Calculated properties

| crystal | case | method | remark | result |
|---|---|---|---|---|
| oxygen vacancy (V_O) close to the interface of indium-terminated InP(001) with Al2O3 | 0.1 Å into the amorphous Al2O3 from interface 1, the upper cation-terminated (001) face of InP against Al2O3, at a site bonded to 1 Al + 2 In, Fermi level at the VBM of InP, against O2 molecules | HISS | one site in one model; includes a wider rearrangement of the stack; a charge may be bound only by the small cell; not checked against measurements | E_f (q = -1) 6.69 eV |
| COOH on Ir(111) precovered with C5HF6O2 (hfac) at 1.9 per nm² | 1.61 nm² cell, hfac: hexafluoroacetylacetonate | rev-vdW-DF2 | this method missed its lab check on clean surfaces | formation energy E_f with respect to gaseous H2O, CH4 and H2 1.15 eV |
| RuH(PF3)2 adsorbed on Ru/Si-terminated CsCl-type RuSi(110) precovered with 12.3 Si per nm² | 0.97 nm² cell | RPBE//rev-vdW-DF2 | the same calculation in rev-vdW-DF2 missed its lab check on clean surfaces; the surface itself rearranges | ΔE_form (ref. Ru(s), HF(g), PH3(g), H2(g)) -3.58 eV; adsorption energy penalty vs. the clean surface (positive = weaker binding) -0.40 eV |
| O interstitial near the Si(001) interface with Al2O3 | 0.7 Å into the Si from interface 2, the lower (001) face of Si against Al2O3, bonded to 2 Si at charge 0, Fermi level at the VBM of Si, against O2 molecules | HISS | one site in one model; not checked against measurements | E_f (q = 0) -4.16 eV |